Calculated properties

Task: estimate the r2SCAN+rVV10 result for a single Cr adatom at a close-packed step on the Al(100) surface.
Answer: E(step foot) − E(terrace) -0.382 eV

Q: What does r2SCAN+rVV10 give for a single Sb atom adsorbed at an A-type, square-microfaceted step of Os(0001)?
A: The E(step foot) − E(terrace) is -1.264 eV.

Task: estimate the r2SCAN+rVV10 result for a single Mn atom adsorbed at an A-type, square-microfaceted step of Pd(111) (remark: the slab's magnetism may be an artefact).
Answer: E(step foot) − E(terrace) -0.874 eV

Task: estimate the r2SCAN+rVV10 result for a single Au adatom at a close-packed step of Ni(100).
Answer: E(step foot) − E(terrace) -0.242 eV